Computed values

DFT-r2SCAN run on titanite-type AlCaSiO4F finished: average volume of calcium atoms by Bader partitioning = 11.5 Å3, average volume of aluminum atoms by Bader partitioning = 3.1 Å3, average volume of silicon atoms by Bader partitioning = 2.8 Å3, average volume of oxygen atoms by Bader partitioning = 14.4 Å3, average volume of fluorine atoms by Bader partitioning = 11.1 Å3
DFT-r2SCAN run on Mo2W5V (space group I4/mmm) finished: average volume of vanadium atoms by Bader partitioning = 10.2 Å3, average volume of tungsten atoms by Bader partitioning = 16.8 Å3, average volume of molybdenum atoms by Bader partitioning = 14.9 Å3
r2SCAN+rVV10 run on TeO2 (space group Pmc21) finished: average volume of tellurium atoms by Bader partitioning = 17.1 Å3, average volume of oxygen atoms by Bader partitioning = 14.0 Å3
DFT-r2SCAN run on Pd3CaGe2 (space group C2/m) finished: average volume of calcium atoms by Bader partitioning = 13.5 Å3, average volume of palladium atoms by Bader partitioning = 19.3 Å3, average volume of germanium atoms by Bader partitioning = 17.5 Å3